Simulation summary

According to a mean-field microkinetic model on r2SCAN+rVV10//rev-vdW-DF2 (worse than guessing on published processes), thermal ALD of IrSi on Si-terminated IrSi(011) (axes b < a < c) from Ir(EtCp)(cod), then SiH3N(CH3)2 (doses: 10 Pa for 2 s then 100 Pa for 10 s, with 5 s purges, cod: 1,5-cyclooctadiene) (remark: this model missed its lab check; growth from the precursor alone may be false; the model has no sink for the precursor's carbon, so any that stays limits growth; no growth of IrSi; that may be false, as this functional puts deposition too far uphill; not yet steady) has a net Ir growth per cycle (100 °C) of 0.00 atoms/nm² and a net Si growth per cycle (100 °C) of 0.00 atoms/nm².
According to a mean-field microkinetic model on RPBE//rev-vdW-DF2 (worse than guessing on published processes), thermal atomic layer deposition of iridium on Ir(111) with iridium acetylacetonate (Ir(acac)3) followed by O2 and then NH3 (doses: 10 Pa for 2 s then 100 Pa for 10 s then 100 Pa for 10 s, with 5 s purges, acac: acetylacetonate) (remark: this model missed its lab check; the model has no sink for the precursor's carbon, so any that stays limits growth; etching; that may be false, as this functional puts deposition too far uphill; etching may be this functional's error) has a net Ir growth per cycle (100 °C) of -40 atoms/nm², a net Ir growth per cycle (200 °C) of -620 atoms/nm², a net Ir growth per cycle (300 °C) of -4100 atoms/nm² and a net Ir growth per cycle (400 °C) of -41000 atoms/nm².